Calculated properties

Crystal  Space group  System  Method  Remark  Static k value  experimental value
ZrSiC$_2$  P6$_3$mc, #186  -  DFT-PBEsol  doubtful  20  -
Na3HF2  Immm  -  DFT-r2SCAN  -  6  -
AcAlF$_6$  R-3m, #166  external pressure of 8 GPa  DFT-PBEsol  -  10  -
Ga2Al2PSb3  Fmm2  -  DFT-r2SCAN  doubtful  13  -
CdZnGeSe$_4$  I-4, #82  uniaxial strain ∥ [100]: +2.4%  DFT-r2SCAN  doubtful  10  -
ordered ZnS$_{0.6}$Se$_{0.4}$  I-4m2, #119  -  DFT-r2SCAN  -  9  -
ordered LiBa$_{0.5}$Sr$_{0.5}$As  P-3m1, #164  -  DFT-PBEsol  doubtful  28  -
K2AcLaTe4  P2/m  -  DFT-PBEsol  -  13  -
Ba2MgWO6  Fm-3m  on the lattice of Ba2CdWO6  DFT-r2SCAN  -  42  unstrained Ba2MgWO6 (perovskite, Fm-3m): static permittivity = 20 (ceramic, microwave frequency)
CuGeNO  Pmc2$_1$, #26  -  r2SCAN+D3(BJ)-ATM  -  8  -
KLiSnS$_2$  C2/m, #12  -  DFT-PBEsol  -  11  -
Tl$_6$WO$_{12}$  R-3, #148  cell parameters taken from Sc$_6$WO$_{12}$  DFT-PBEsol  doubtful  28  -